With r2SCAN+rVV10 with HSE06 band edges, we obtain for an interstitial hydrogen atom (H$_{i}$) in Mg$_{2}$Al$_{2}$S$_{5}$ (P$\bar{3}$m1) (in the growth that favours it most) a formation energy at the VBM for charge state +1 of 0.08 eV and a formation energy at the VBM for charge state -1 of 2.78 eV.
With r2SCAN+rVV10 with HSE06 band edges, we obtain for a silicon antisite on the aluminum site (Si$_{Al}$) in pyrophyllite dehydroxylate (Al$_{2}$Si$_{4}$O$_{11}$) (in the growth that favours it most) a formation energy at the VBM for charge state +1 of -2.72 eV and a formation energy at the VBM for charge state -1 of 7.53 eV.
Calculations on oxygen substituting for nitrogen (O$_{N}$) in alpha-SrCN$_{2}$ (Pnma) (site 4c at 0.42 0.25 0.32, in the growth that favours it most) with r2SCAN with HSE06 band edges yield a formation energy at the VBM for charge state +1 of -0.69 eV, a formation energy at the VBM for charge state 0 of 2.40 eV and a formation energy at the VBM for charge state -1 of 5.70 eV.
With r2SCAN+rVV10 with HSE06 band edges, we obtain for terbium substituting for potassium (Tb$_{K}$) in K$_{4}$GeSe$_{4}$ (P$\bar{4}$3n) (site 24i at 0.09 0.35 0.87, in the growth that favours it most) a formation energy at the VBM for charge state +2 of -0.64 eV, a formation energy at the VBM for charge state 0 of 3.02 eV, a formation energy at the VBM for charge state -1 of 5.69 eV and a formation energy at the VBM for charge state -2 of 8.32 eV.
Calculations on a cadmium antisite on the zinc site (Cd$_{Zn}$) in ordered Cd$_{0.5}$Zn$_{0.5}$Te (P3m1) (in the growth that favours it most) with r2SCAN+rVV10 with HSE06 band edges yield a formation energy at the VBM for charge state 0 of -0.09 eV.
Calculations on hydrogen substituting for sulfur (H$_{S}$) in 2H-WS$_{2}$ (in the growth that favours it most) with r2SCAN+rVV10 with HSE06 band edges yield a formation energy at the VBM for charge state +1 of 2.04 eV, a formation energy at the VBM for charge state 0 of 2.38 eV, a formation energy at the VBM for charge state -1 of 3.40 eV, a formation energy at the VBM for charge state -2 of 5.17 eV and a formation energy at the VBM for charge state -3 of 7.53 eV.
With r2SCAN with HSE06 band edges, we obtain for cerium substituting for magnesium (Ce$_{Mg}$) in MgHfN$_{2}$ (I4$_{1}$/amd) (in the growth that favours it most) a formation energy at the VBM for charge state +2 of -2.04 eV, a formation energy at the VBM for charge state +1 of -0.26 eV and a formation energy at the VBM for charge state 0 of 1.52 eV.
Calculations on a calcium antisite on the germanium site (Ca$_{Ge}$) in ordered CaGe$_{0.5}$Si$_{0.5}$N$_{2}$ (I$\bar{4}$) (in equilibrium with the phases into which the crystal would decompose) with r2SCAN with HSE06 band edges yield a formation energy at the VBM for charge state +4 of 2.61 eV, a formation energy at the VBM for charge state +3 of 2.98 eV, a formation energy at the VBM for charge state +2 of 3.81 eV, a formation energy at the VBM for charge state +1 of 3.90 eV, a formation energy at the VBM for charge state 0 of 4.89 eV and a formation energy at the VBM for charge state -1 of 6.30 eV.
Calculations on a silicon antisite on the gallium site (Si$_{Ga}$) in BaGa$_{2}$Si$_{2}$O$_{8}$ (C2/c) (site 8f at 0.08 0.12 0.53, in the growth that favours it most) with r2SCAN with HSE06 band edges (remark: further charges may be stable) yield a formation energy at the VBM for charge state +1 of -4.21 eV.
Calculations on carbon substituting for arsenic (C$_{As}$) in chalcopyrite BeSnAs$_{2}$ (in the growth that favours it most) with r2SCAN with HSE06 band edges yield a formation energy at the VBM for charge state 0 of 2.85 eV and a formation energy at the VBM for charge state -1 of 2.88 eV.
With r2SCAN+rVV10 with HSE06 band edges, we obtain for P on Si's site in Cu2BeSiTe4 (I-42m) (in the growth that favours it most) a formation energy at the VBM for charge state +1 of 1.56 eV, a formation energy at the VBM for charge state 0 of 1.73 eV and a formation energy at the VBM for charge state -1 of 2.29 eV.
With r2SCAN with HSE06 band edges, we obtain for a K atom occupying a Rb lattice site in H10 Mg3 Rb4 (Cmce, orthorhombic) (at (0, 0.04, 0.36), Wyckoff 8f, μ<sub>i</sub> from equilibrium with the crystal's decomposition phases) a formation energy at the VBM for charge state +2 of -2.78 eV and a formation energy at the VBM for charge state 0 of 0.08 eV.
Calculations on a silicon vacancy defect (Vac$_{Si}$) in beta-Ca$_{2}$SiO$_{4}$ (in the growth that favours it most) with r2SCAN with HSE06 band edges (remark: further charges may be stable) yield a formation energy at the VBM for charge state +2 of 0.92 eV, a formation energy at the VBM for charge state +1 of 2.27 eV, a formation energy at the VBM for charge state 0 of 3.96 eV, a formation energy at the VBM for charge state -1 of 6.64 eV, a formation energy at the VBM for charge state -2 of 9.21 eV and a formation energy at the VBM for charge state -3 of 12.35 eV.
Calculations on silicon substituting for titanium (Si$_{Ti}$) in baddeleyite-type TiO$_{2}$ (P2$_{1}$/c) (in the growth that favours it most) with r2SCAN with HSE06 band edges yield a formation energy at the VBM for charge state +2 of 0.74 eV, a formation energy at the VBM for charge state +1 of 0.74 eV and a formation energy at the VBM for charge state 0 of 1.50 eV.
Calculations on nitrogen substituting for sulfur (N$_{S}$) in Ag$_{2}$HgGeS$_{4}$ (Pc) (site 2a at 0.61 0.12 0.99, in the growth that favours it most) with r2SCAN with HSE06 band edges (remark: further charges may be stable) yield a formation energy at the VBM for charge state +3 of 3.46 eV, a formation energy at the VBM for charge state +2 of 3.18 eV, a formation energy at the VBM for charge state +1 of 3.47 eV and a formation energy at the VBM for charge state -1 of 3.91 eV.
Calculations on a hydrogen vacancy defect (Vac$_{H}$) in Li$_{2}$PtH$_{6}$ (Fm$\bar{3}$m) (in equilibrium with the phases into which the crystal would decompose) with r2SCAN with HSE06 band edges yield a formation energy at the VBM for charge state +1 of -1.46 eV, a formation energy at the VBM for charge state 0 of 1.02 eV and a formation energy at the VBM for charge state -1 of 4.08 eV.